Simulation summary

r2SCAN run on interstitial O at the asymmetric 52.2° grain boundary (3 -4 0)/(2 -11 10) (Σ75) in CsCl-type RuAl, site ranked 16 of 127 from the most stable by a learned potential, 0.75 solute atoms per nm² (remark: not checked against measurements) finished: segregation energy relative to the most stable site in bulk RuAl (negative if bound) = -1.01 eV